DFT results

Formula & Functional & Remark & Vacancy-mediated migration barrier of substitutional Cu on Rh sites, as an Cu–vacancy pair [eV] \\
\hline
Cu diffusion in the Rh bulk & RPBE & the same calculation in r2SCAN missed its lab check & 1.54 \\